HSE03 run on TiRu3Al2, (010) film, about 13 Å thick ({110} on the underlying cubic axes), with Ge for the outermost Al finished: D(E) averaged from about 0.2 eV below to about 0.2 eV above EF = 0.296 states/eV per atom
CAM-B3LYP run on CCdN2 (R-3m, no. 166), Sr_Cd center, 1 out of 13 finished: theoretical widest gap in the density of states around EF = 6.654 eV, theoretical E_LUMO − E_HOMO = 6.654 eV
HSE12 run on Ba3PtO4 (I4/mmm), Fe substituting for Pt, 1 in 4 (remark: doubtful) finished: theoretical widest gap in the density of states around EF = 2.437 eV
HSE run on BaS3V (C2221, no. 20), (1 1 0) surface plane, 22.9 Å thick layer (remark: doubtful: the result may have an error that comes from the set-up or the analysis) finished: VBM depth below vacuum = 4.46 eV
GGA-PBEsol run on Y3Sc7 (C2/m) finished: bulk modulus B0 = 49 GPa
GGA-PBEsol run on C3Si11 (Cm, no. 8), Sn_Si center (site 7 of 11), 1 out of 33 finished: substitutional energy = 1.31 eV
DFT-LDA run on CoFe6NiPt2 (P4mm, no. 99), (1 1 0) surface plane, 7.7 Å thick layer finished: D(E) averaged from about 0.2 eV below to about 0.2 eV above EF = 1.015 states/eV per atom, spin polarisation near the Fermi level = -53.82 %, maximum site-projected spin moment = 3.150 Bohr magnetons
r²SCAN run on ordered Zr0.5Hf0.5O2 (I41/a, no. 88) finished: enthalpy of formation = -3.83 eV/atom
HISS run on GaIn5P6 (C2, no. 5), (1 0 0) surface plane, 12.3 Å thick layer finished: theoretical bandgap energy = 2.22 eV
r²SCAN+D3(BJ) run on CaSb2F12 (C2), sheet, 1 layer finished: average electron effective mass = 0.97 m_e
r²SCAN+SOC run on CuPt4Sn (C2/m, no. 12), (0 1 0) surface plane, 9.4 Å thick layer finished: surface energy γ = 1.92 J/m2
DD-r²SCANH run on C2HfSi (P63mc, no. 186), Al_Si center (site 1 of 2), doped with 8.33% aluminum (remark: doubtful: the k-mesh, or the interpolation on it, may be too coarse) finished: total spin magnetic moment of the cell = 1 Bohr magnetons, maximum site-projected spin moment = 0.108 Bohr magnetons
MEAM (force field) run on Mg2Y (I41/amd, no. 141) finished: bulk modulus B0 = 41 GPa
rMS-RPBEl run on Al, (0001)-cut slab, around 14 angstroms thick, outermost aluminum swapped out for titanium finished: magnetization M = 0.41 Bohr magnetons per atom
DFT-LDA run on GaPd5Pt6 (Immm, no. 71), (0 0 1) surface plane, 11.7 Å thick layer finished: work function φ = 5.55 eV
HSE12s run on Cl6HgMnRb2 (R-3, no. 148), (11-20) surface plane, 10.9 Å thick layer (remark: not the ground state) finished: VBM depth below vacuum = 7.53 eV